crystal, space group, case, experimental value, functional, remark, result
tetragonal MgLaZn2Cd, "I-4m2, #119", -, -, LDA, -, density of electronic states g(E) within roughly 0.2 eV on either side of the Fermi level 0.817 states/eV per atom
tetragonal InGa2Zn, "P4/mmm, #123", -, -, r2SCAN, -, density of electronic states g(E) within roughly 0.2 eV on either side of the Fermi level 0.381 states/eV per atom
hexagonal LaPtZn, "P-6m2, #187", -, -, LDA, -, density of electronic states g(E) within roughly 0.2 eV on either side of the Fermi level 0.622 states/eV per atom; Fermi-surface average of vF 4.793 10⁵ m/s
tetragonal YScTe, "P4/nmm, #129", -, -, rSCAN, "doubtful: the average over energy may be far from the value at the Fermi level itself, and can even change the other way", density of electronic states g(E) within roughly 0.2 eV on either side of the Fermi level 0.883 states/eV per atom
rhombohedral ZrTi2B6, "R-3m, #166", at the lattice parameters of Ti2GaB6, -, HSE06, -, density of electronic states g(E) within roughly 0.2 eV on either side of the Fermi level 0.108 states/eV per atom
Heusler MnCo2Sn, -, under uniaxial strain of -3% in the [110] direction, "unstrained MnCo2Sn (L2_1, Fm-3m): ordered moment = 3.6 μB (for Mn)", PBEsol+SOC, -, density of electronic states g(E) within roughly 0.2 eV on either side of the Fermi level 0.330 states/eV per atom; highest spin moment of any atom 3.147 μB; magnitude of the largest atomic orbital magnetic moment 0.033 μB
cubic AgRhCuSi, "F-43m, #216", -, -, LDA, -, density of electronic states g(E) within roughly 0.2 eV on either side of the Fermi level 0.450 states/eV per atom; Fermi-surface average of vF 7.278 10⁵ m/s
hexagonal BaAuSn, "P6_3/mmc, #194", "(11-20) biaxial strain, ε = +1.5%", -, r2SCAN, -, density of electronic states g(E) within roughly 0.2 eV on either side of the Fermi level 0.922 states/eV per atom; strain energy 1.583 meV/atom; avg. in-plane stress (+ = tension) 0.604 GPa
CdLa3O, Pm-3m, +1% uniaxial strain along [110], -, OFR2, doubtful, density of electronic states g(E) within roughly 0.2 eV on either side of the Fermi level 0.659 states/eV per atom
Zr2W, C2/m, on the lattice of Ti2W, -, HSE06, -, density of electronic states g(E) within roughly 0.2 eV on either side of the Fermi level 0.865 states/eV per atom
ZnAu2Sn, Pm, -, -, HSE06, -, density of electronic states g(E) within roughly 0.2 eV on either side of the Fermi level 0.280 states/eV per atom; Fermi-surface average of vF 9.526 10⁵ m/s
Cu3Ti-type Cu3Sn, -, "+1.6% biaxial strain parallel to (001), zero out-of-plane strain", -, PBEsol, -, density of electronic states g(E) within roughly 0.2 eV on either side of the Fermi level 0.271 states/eV per atom; strain energy 6.174 meV/atom; avg. in-plane stress (+ = tension) 4.332 GPa
orthorhombic RuPdInGa, "Pmmm, #47", -, -, TPSS, -, density of electronic states g(E) within roughly 0.2 eV on either side of the Fermi level 0.393 states/eV per atom; Fermi-surface average of vF 5.320 10⁵ m/s
Zr3S5Te, P3m1, -1.5% uniaxial strain along [11-20], -, BEEF-vdW, -, density of electronic states g(E) within roughly 0.2 eV on either side of the Fermi level 0.237 states/eV per atom; strain energy 1.901 meV/atom; uniaxial stress (tension positive) -1.398 GPa
orthorhombic Ti2Cr, "Cmcm, #63", "(001) biaxial strain, ε = -1.5%", -, optB86b-vdW, -, density of electronic states g(E) within roughly 0.2 eV on either side of the Fermi level 1.312 states/eV per atom
cubic MgCu4Zn, "F-43m, #216", -, -, r²SCAN+SOC, -, density of electronic states g(E) within roughly 0.2 eV on either side of the Fermi level 0.390 states/eV per atom
hexagonal HgScAu2Si2, "P-6m2, #187", "(0001) biaxial strain, ε = +3%", -, PBEsol, -, density of electronic states g(E) within roughly 0.2 eV on either side of the Fermi level 0.308 states/eV per atom; strain energy 17.86 meV/atom; avg. in-plane stress (+ = tension) 5.283 GPa
tetragonal TaPt2Al, "P4/mmm, #123", -, -, r2SCAN, -, density of electronic states g(E) within roughly 0.2 eV on either side of the Fermi level 0.609 states/eV per atom; Fermi-surface average of vF 4.846 10⁵ m/s
tetragonal NbNi2Al, "P4/mmm, #123", at the lattice parameters of NbPd2Al, -, LDA, -, density of electronic states g(E) within roughly 0.2 eV on either side of the Fermi level 0.825 states/eV per atom; Fermi-surface average of vF 3.693 10⁵ m/s
Cu2SbTe, P-6m2, -, -, HSE06, -, density of electronic states g(E) within roughly 0.2 eV on either side of the Fermi level 0.418 states/eV per atom
tetragonal TiIrRhIn, "I-4m2, #119", -, -, PBEsol+SOC, -, density of electronic states g(E) within roughly 0.2 eV on either side of the Fermi level 0.314 states/eV per atom; Fermi-surface average of vF 5.932 10⁵ m/s
tetragonal BaSr2In, "I4/mmm, #139", -, -, PBEsol, -, density of electronic states g(E) within roughly 0.2 eV on either side of the Fermi level 0.933 states/eV per atom; GH 10.15 GPa; Young's modulus (Voigt–Reuss–Hill average) 25.26 GPa; elastic stiffness coefficient c11 32.94 GPa; elastic stiffness coefficient c12 5.71 GPa; elastic stiffness coefficient c13 12.82 GPa
trigonal Hf2CoPdGe2, "P3m1, #156", -, -, LDA, -, density of electronic states g(E) within roughly 0.2 eV on either side of the Fermi level 0.480 states/eV per atom
tetragonal NbCoPtSi2, "I-4m2, #119", -, -, PBEsol, -, density of electronic states g(E) within roughly 0.2 eV on either side of the Fermi level 0.776 states/eV per atom; GH 77.98 GPa; Young's modulus (Voigt–Reuss–Hill average) 209.1 GPa; elastic stiffness coefficient c11 301.1 GPa; elastic stiffness coefficient c12 172.8 GPa; elastic stiffness coefficient c13 162.3 GPa
tetragonal ScHfZnCd, "P4mm, #99", at the lattice parameters of ScHfZnIn, -, HSE06, -, density of electronic states g(E) within roughly 0.2 eV on either side of the Fermi level 0.483 states/eV per atom; Fermi-surface average of vF 4.638 10⁵ m/s
tetragonal HfZrIn, "P4/nmm, #129", -, -, BEEF-vdW, -, density of electronic states g(E) within roughly 0.2 eV on either side of the Fermi level 0.914 states/eV per atom
hexagonal CuSn, "P6/mmm, #191", -, -, r²SCAN+SOC, -, density of electronic states g(E) within roughly 0.2 eV on either side of the Fermi level 0.390 states/eV per atom
FePt2Ni, P4/mmm, +0.5% biaxial strain in the (001) plane, -, HSE06, -, density of electronic states g(E) within roughly 0.2 eV on either side of the Fermi level 0.244 states/eV per atom; spin polarization near EF -37.65 %; highest spin moment of any atom 3.757 μB; strain energy 0.684 meV/atom; avg. in-plane stress (+ = tension) 1.571 GPa
hexagonal Ru5Ni, "P-6m2, #187", under uniaxial strain of +2.4% in the [1-100] direction, -, r²SCAN+rVV10, -, density of electronic states g(E) within roughly 0.2 eV on either side of the Fermi level 0.910 states/eV per atom; strain energy 10.30 meV/atom; uniaxial stress (tension positive) 10.51 GPa
tetragonal IrIn6, "P4/mmm, #123", -, -, LDA, doubtful, density of electronic states g(E) within roughly 0.2 eV on either side of the Fermi level 0.495 states/eV per atom
cubic CaMg2La, "Fm-3m, #225", -, -, LDA (VWN), -, density of electronic states g(E) within roughly 0.2 eV on either side of the Fermi level 0.990 states/eV per atom; Fermi-surface average of vF 3.293 10⁵ m/s
tetragonal Ta4Pd, "I4/mmm, #139", -, -, optB86b-vdW, -, density of electronic states g(E) within roughly 0.2 eV on either side of the Fermi level 1.020 states/eV per atom